| Compound | Symmetry | Theory | Result |
|---|---|---|---|
| CaTi2N2Cl4 | C2/m | G0W0 with the Bethe-Salpeter equation (from r2SCAN) | lowest direct exciton energy (G0W0+BSE) 2.84 eV; theoretical electron–hole binding energy counted in the optical gap E_opt 0.97 eV |
| F5RbXe | Cmcm | HSE06 | theoretical bandgap 5.4 eV |